Calculations on 6-atom Re cluster on the Ag(111) surface (best structure from the search, no reaction with the substrate) with r2SCAN+rVV10 (remark: this method missed its lab check) yield a per-atom dissociation energy of the supported cluster into isolated adatoms of 2.98 eV, an energy per metal atom referenced to the bulk phase of the metal of 2.77 eV, a per-atom atomization energy of the supported cluster, to free atoms and the bare surface of 5.19 eV, an energy to split into supported clusters of 4 and 2 atoms of 5.15 eV and an energy to split into supported clusters of 3 and 3 atoms of 5.37 eV.